Simulation summary

a-InGaZnO4 cooled at a rate of 270 × 10¹² K/s, O atom (bonded to 2 In and 2 Zn; 2.89 Å from the defect) at interstitial H (charge +1; as a hydroxyl; nearest metals Ga at 2.5 Å, Ga at 2.6 Å, Ga at 2.7 Å, In at 2.8 Å and Zn at 2.8 Å)
functional: LAK on r²SCAN geometries
remark: such values missed their lab check; a learned potential made the glass; the sign means little, as η is near 1
¹⁷O C_Q: -2.71 MHz